Simulation summary

| formula | symmetry | system | method | result |
|---|---|---|---|---|
| Cd₃Y₃Au₂Ag | P6̄2m | - | MACE-MPA-0 (machine-learned potential) | C44 37.78 GPa; maximum phonon frequency at Γ (simulation cell) 135.4 1/cm; isotropic Poisson ratio (VRH) 0.341; polycrystalline longitudinal sound velocity 3.447 km s⁻¹; transverse elastic wave velocity in the polycrystal 1.695 km s⁻¹; ΘD (elastic) 198.5 K |
| LaVO₄(001) slab | I4₁/a | t_film = 5.9 Å | DFT-LDA | valence band maximum below the vacuum level 7.06 eV |
| SnPb₂O₄ | P1 | - | r²SCAN+rVV10 | Pb–neighbour distance averaged over the 3 closest atoms 2.208 angstrom |
| Au6Zn8Ga | R-3 | (0001) surface, 10.7 Å film | r²SCAN+SOC | workfunction 4.36 eV |